EuHfO3 (space group Imma) by DFT-r2SCAN => density 9.27 g/cm3, cohesive energy per atom 7.02 eV atom⁻¹
Fe5Li9O14 (space group P-1) by r2SCAN+U => density 3.98 g/cm3, energy relative to competing phases 23 meV per atom
PbHf2C (space group P63/mmc) by DFT-r2SCAN => density 13.32 g/cm3, cohesive energy per atom 6.51 eV atom⁻¹, N(EF) 0.36 per eV per atom
Ga2SeS (space group P63mc) by r2SCAN+rVV10 => density 4.51 g/cm3, energy relative to competing phases 11 meV per atom, cohesive energy per atom 3.67 eV atom⁻¹
InCuGeS4 (space group Imma) by r2SCAN+rVV10 => density 4.68 g/cm3, energy relative to competing phases 59 meV per atom, cohesive energy per atom 3.79 eV atom⁻¹; vs experimental value: InCuGeS4 (tetragonal): density = 4.09 g/cm³ (calculated from lattice parameters, X-ray)
OsCr3B2 (space group Cm) by DFT-r2SCAN => density 9.92 g/cm3, energy relative to competing phases 29 meV per atom, cohesive energy per atom 5.41 eV atom⁻¹, N(EF) 0.28 per eV per atom
CuPaSi (space group P63/mmc) by DFT-r2SCAN => density 9.79 g/cm3, energy relative to competing phases -41 meV per atom, cohesive energy per atom 5.45 eV atom⁻¹, N(EF) 0.42 per eV per atom
AlPt4 (space group I4/m) by DFT-PBE => density 17.47 g/cm3, energy relative to competing phases 104 meV per atom, cohesive energy per atom 5.57 eV atom⁻¹, N(EF) 1.15 per eV per atom
BiRaO2I (space group I41/amd) by r2SCAN+rVV10 => density 7.53 g/cm3, cohesive energy per atom 4.27 eV atom⁻¹
1T-Sc2CCl2 by DFT-r2SCAN => density 3.06 g/cm3, energy relative to competing phases -61 meV per atom, cohesive energy per atom 5.48 eV atom⁻¹
Mn2SbTe (space group I-42d) by DFT-r2SCAN => density 4.82 g/cm3, cohesive energy per atom 3.02 eV atom⁻¹, N(EF) 0.25 per eV per atom
Li8Sb2O10 (space group P-1) by DFT-r2SCAN => density 3.96 g/cm3, cohesive energy per atom 4.19 eV atom⁻¹
La2BrCl2 (space group C2/m) by r2SCAN+rVV10 => density 4.34 g/cm3, cohesive energy per atom 4.63 eV atom⁻¹
Cs3SbS2F4 (space group P1) by r2SCAN+rVV10 => density 4.13 g/cm3, cohesive energy per atom 3.67 eV atom⁻¹
HgAsO3 (space group P-31m) by r2SCAN+rVV10 => density 6.91 g/cm3, energy relative to competing phases -8 meV per atom, cohesive energy per atom 3.56 eV atom⁻¹
Fe2KAsO5 (space group R3) by DFT-r2SCAN => density 3.96 g/cm3, energy relative to competing phases 82 meV per atom, cohesive energy per atom 4.63 eV atom⁻¹
CrTiB2 (space group Pmc21) by DFT-r2SCAN => density 5.44 g/cm3, energy relative to competing phases 124 meV per atom, cohesive energy per atom 5.85 eV atom⁻¹, N(EF) 0.20 per eV per atom
BiZnK (space group P63/mmc) by DFT-PBE => density 4.94 g/cm3, energy relative to competing phases -32 meV per atom, cohesive energy per atom 1.80 eV atom⁻¹, N(EF) 0.027 per eV per atom
MnLiSi2O6 (space group C2/c) by DFT-r2SCAN => density 3.46 g/cm3, cohesive energy per atom 5.81 eV atom⁻¹
LuBr3 (space group R-3c) by r2SCAN+rVV10 => density 5.59 g/cm3, energy relative to competing phases 45 meV per atom, cohesive energy per atom 4.25 eV atom⁻¹; vs experimental value: LuBr3 (rhombohedral, R-3): density = 5.17 g/cm³
Cs3PO3S (space group Pnma) by DFT-r2SCAN => density 4.23 g/cm3, energy relative to competing phases -39 meV per atom, cohesive energy per atom 4.22 eV atom⁻¹
27R-SiC (space group R3m) by DFT-PBE => density 3.17 g/cm3, energy relative to competing phases 3 meV per atom, cohesive energy per atom 6.41 eV atom⁻¹; vs experimental value: density = 3.21 g/cm³ (27R); SiC (phase not stated): cohesive energy = 6.34 eV per atom (bulk 3D crystal)
NiP (space group P63/mmc) by DFT-PBE => density 5.91 g/cm3, energy relative to competing phases 68 meV per atom, cohesive energy per atom 4.52 eV atom⁻¹, N(EF) 0.42 per eV per atom
Rh2GdS (space group P4mm) by DFT-r2SCAN => density 9.19 g/cm3, energy relative to competing phases 161 meV per atom, cohesive energy per atom 5.47 eV atom⁻¹, N(EF) 0.38 per eV per atom